Calculated properties

We ran r2SCAN on Ba2VSe3F2 (space group Pnma) and found that its distance between the nearest vanadium and selenium atoms is 2.30 Å and its distance between the nearest barium and fluorine atoms is 2.66 Å.
When Sc5Ag4Si6 (space group Immm) is calculated with r2SCAN, the Si–Si nearest-neighbor distance is 2.31 Å, the distance between the nearest silver and silicon atoms is 2.50 Å and the distance between the nearest scandium and silicon atoms is 2.78 Å.
When Cu2FeO4 (space group I4_1/amd) is calculated with r²SCAN+U, the distance between the nearest copper and oxygen atoms is 1.89 Å and the distance between the nearest iron and oxygen atoms is 1.89 Å.
When Sr2CaAl2Ge2 (space group Immm) is calculated with r2SCAN, the Al–Al nearest-neighbor distance is 2.50 Å, the distance between the nearest aluminum and germanium atoms is 2.53 Å, the distance between the nearest strontium and germanium atoms is 3.28 Å and the distance between the nearest calcium and aluminum atoms is 3.41 Å.
When C10H10O2S2 (space group C2/c) is calculated with r²SCAN+rVV10, the distance between the nearest carbon and hydrogen atoms is 1.08 Å, the distance between the nearest carbon and oxygen atoms is 1.36 Å and the distance between the nearest carbon and sulfur atoms is 1.71 Å.
When Ag2ReF7 (space group C2/c) is calculated with r2SCAN, the distance between the nearest rhenium and fluorine atoms is 1.95 Å and the distance between the nearest silver and fluorine atoms is 2.42 Å.
When strontium oxide (space group P6_3/mmc) is calculated with r2SCAN, the distance between the nearest strontium and oxygen atoms is 2.47 Å.
We ran r²SCAN+rVV10 on C16H18N4S2 (space group P21/c) and found that its distance between the nearest hydrogen and nitrogen atoms is 1.03 Å, its distance between the nearest carbon and hydrogen atoms is 1.08 Å, its distance between the nearest carbon and nitrogen atoms is 1.32 Å and its distance between the nearest carbon and sulfur atoms is 1.67 Å.
We ran r2SCAN on YAlSi2 (space group P-3m1) and found that its Si–Si nearest-neighbor distance is 2.38 Å, its distance between the nearest aluminum and silicon atoms is 2.48 Å and its distance between the nearest yttrium and silicon atoms is 3.00 Å.
We ran r2SCAN on VCr2Ge (space group Ama2) and found that its Cr–Cr nearest-neighbor distance is 2.33 Å, its distance between the nearest vanadium and chromium atoms is 2.33 Å and its distance between the nearest chromium and germanium atoms is 2.59 Å.
When Rb2MgSnCl6 (space group Fm-3m) is calculated with r²SCAN+rVV10, the distance between the nearest magnesium and chlorine atoms is 2.48 Å, the distance between the nearest tin and chlorine atoms is 2.76 Å and the distance between the nearest rubidium and chlorine atoms is 3.71 Å.
When selenium monosulfide (space group C2) is calculated with r²SCAN+rVV10, the S–S nearest-neighbor distance is 2.13 Å and the distance between the nearest selenium and sulfur atoms is 2.14 Å.
We ran r²SCAN+U on ludwigite-type Ni2AlO2(BO3) and found that its distance between the nearest boron and oxygen atoms is 1.37 Å, its distance between the nearest aluminum and oxygen atoms is 1.87 Å and its distance between the nearest nickel and oxygen atoms is 1.98 Å.
We ran r2SCAN on CeCm5N6 (space group C2/m) and found that its distance between the nearest cerium and nitrogen atoms is 2.47 Å and its dNN(Cm–N) is 2.51 Å.
We ran r²SCAN+rVV10 on BaSr3Sb3 (space group P2_13) and found that its distance between the nearest strontium and antimony atoms is 3.34 Å and its distance between the nearest barium and antimony atoms is 3.42 Å.
We ran r2SCAN on Co12Ge4C (space group P4/mmm) and found that its distance between the nearest cobalt and carbon atoms is 1.83 Å, its Co–Co nearest-neighbor distance is 2.44 Å and its distance between the nearest cobalt and germanium atoms is 2.44 Å.
When Mg4In2Ga5 (space group P2/m) is calculated with r2SCAN, the Ga–Ga nearest-neighbor distance is 2.72 Å, the distance between the nearest magnesium and gallium atoms is 2.85 Å and the distance between the nearest indium and gallium atoms is 2.99 Å.
We ran r2SCAN on Rh4Cu5 (space group I4/mmm) and found that its Cu–Cu nearest-neighbor distance is 2.54 Å and its distance between the nearest rhodium and copper atoms is 2.57 Å.
When Mg2Rh5ZnB2 (space group P4/mbm) is calculated with r2SCAN, the distance between the nearest rhodium and boron atoms is 2.13 Å, the distance between the nearest rhodium and zinc atoms is 2.57 Å and the distance between the nearest magnesium and boron atoms is 2.59 Å.
We ran r²SCAN+U on Ra2CrTaO6 (space group Fm-3m) and found that its distance between the nearest tantalum and oxygen atoms is 2.02 Å, its distance between the nearest chromium and oxygen atoms is 2.07 Å and its distance between the nearest radium and oxygen atoms is 2.89 Å.
We ran r2SCAN on La4Si2O7Se3 (space group I41/amd) and found that its distance between the nearest silicon and oxygen atoms is 1.63 Å, its distance between the nearest lanthanum and oxygen atoms is 2.44 Å and its distance between the nearest lanthanum and selenium atoms is 2.99 Å.
When Mg14CoMnO16 (space group Pmmm) is calculated with r²SCAN+U, the distance between the nearest magnesium and oxygen atoms is 2.05 Å, the distance between the nearest cobalt and oxygen atoms is 2.08 Å and the distance between the nearest manganese and oxygen atoms is 2.11 Å.
When Hf3Al2 (space group P4_2/mnm) is calculated with r2SCAN, the Al–Al nearest-neighbor distance is 2.59 Å and the distance between the nearest hafnium and aluminum atoms is 2.74 Å.
We ran r2SCAN on Y5IrIn2 (space group Pnma) and found that its distance between the nearest yttrium and iridium atoms is 2.80 Å and its distance between the nearest yttrium and indium atoms is 3.15 Å.